DFT results

r²SCAN+rVV10 gives R32 Ni3S2(01-12) on I4/mmm Li2CN2(101) a shortest distance across of 2.01 Å and an interface dipole of 1.82 eV.